Interstitial N next to interstitial N in monoclinic HfO2 (space group P21/c) (charge +4, Ci symmetry) was studied in HSE06 at r2SCAN's lattice, where its d<sub>avg</sub>(N–O) for the second of two defect N atoms (2 O neighbors) equals 1.394 Å and its mean separation of one of the defect's two nitrogen atoms from 2 neighbouring oxygen atoms equals 1.394 Å. Within DFT (r2SCAN), an In atom (neighbours O at 2.07, 2.07, 2.08, 2.17 and 2.38 Å; nearest metal In at 3.20 Å; 3.88 Å from the defect) at interstitial H (charge 0; as H on metal; nearest metals Zn at 1.7 Å, Zn at 2.0 Å, Ga at 2.7 Å, Zn at 2.9 Å and In at 3.2 Å) in amorphous InGaZnO<sub>4</sub> (remark: a learned potential made the glass; this method's Ga and In couplings were 30 to 70% too small in two measured radicals; the isotropic part lacks core polarization; this form is never the stable one in HSE06) is found to have an isotropic hyperfine constant A<sub>iso</sub> of ¹¹⁵In of -31.6 MHz, a ¹¹⁵In hyperfine interaction along the principal axis of weakest coupling of -30.5 MHz, a principal value of A(¹¹⁵In) with the second-largest magnitude of -31.8 MHz and a ¹¹⁵In hyperfine coupling tensor principal component (largest in magnitude) of -32.6 MHz. Within harmonic transition-state theory on optB88-vdW//rev-vdW-DF2, the surface reaction SiF(CH<sub>3</sub>)<sub>3</sub>_ads → SiF(CH<sub>3</sub>)<sub>2</sub>_ads + CH<sub>3</sub>_ads over Ru(0001) (remark: the same calculation in rev-vdW-DF2 missed its lab check on barriers) is found to have a 200 °C forward rate constant, log10(k/s⁻¹) of -0.1, a 300 °C forward rate constant, log10(k/s⁻¹) of 1.7, a 400 °C forward rate constant, log10(k/s⁻¹) of 3.0, a log₁₀(k_−1/s⁻¹), reverse step, per site with θ = 1 for each reacting adsorbate, T = 300 °C of -2.7 and a log10 of the reactive sticking coefficient at 300 °C of -9.2. The reaction RuO4 → RuO4* (in which the surface's Si-N bond parts) at a full inhibitor layer of HCOOH (bound by HCOOH + NH2* → CHO2* + NH3; 4.3 per nm²), less one molecule per cell, on amorphous Si<sub>3</sub>N<sub>4</sub>, surface groups: 4.3 NH<sub>2</sub>/nm² + 4.3 NH/nm² (slab cell with a surface area of 1.16 nm²) was studied in rev-vdW-DF2//r2SCAN+rVV10 (remark: not checked against measurements; a higher saddle may lie on the way; from a constrained structure, not a true saddle; its edge-sharing tetrahedra may be unusually reactive; one patch of a glass that a learned potential made; the slab has a lower form), where its transition-state energy relative to the separated reactants equals 2.05 eV, its activation barrier from the adsorbed state equals 2.57 eV and its shift of the transition-state energy by the inhibitor, inhibited less uninhibited surface, each at its best site equals 1.73 eV.